First-principles data

* Ga4SnBi2Se (space group I-42m), on the lattice of Ga4SnSb2Se: HSE06 theoretical electronic band gap 0.0 eV
* KLiBe2Sb2 (space group P-3m1): PBEsol formation energy from the elements -0.2 eV/atom
* TiW (space group Imma, orthorhombic): LAK N(E) within ~0.2 eV of EF 1.061 states/eV per atom, Fermi velocity averaged over the Fermi surface 3.328 10⁵ m/s
* S2TeZn3 (space group P63mc, hexagonal): PET-OMAD-S (machine-learned potential) mean atomic volume 22 Å³ per atom
* Ge4IrNi (space group P4/mmm, tetragonal): optB88-vdW theoretical electronic band gap 0.0 eV
* AsB4P2Sb (space group Pmm2, orthorhombic): GFN1-xTB (tight binding) θD from elastic constants 687.0 K
* ZrCoSi (space group P4/nmm): r2SCAN mean atomic volume 15 Å³ per atom
* As4BeGe2Zn (space group I-4, tetragonal): HSE06 lowest zone-center optical phonon frequency (negative if imaginary) 90.46 cm-1
* CoSc4 (space group I4/m, tetragonal): r2SCAN mean atomic volume 21 Å³ per atom
* Y2CoRu3P4 (space group C222), -1% biaxial strain in the (001) plane: r2SCAN N(E) within ~0.2 eV of EF 0.456 states/eV per atom, elastic strain energy 3.596 meV/atom, average in-plane stress (tensile positive) -3.837 GPa
* Bi4Se2S (space group R-3m): HSE06+D3(BJ) theoretical electronic band gap 0.0 eV
* LiPbRhTi (space group F-43m, cubic), +1% uniaxial strain along [001], other dimensions held: HSE06 theoretical lowest direct band-gap energy E_dir 1.950 eV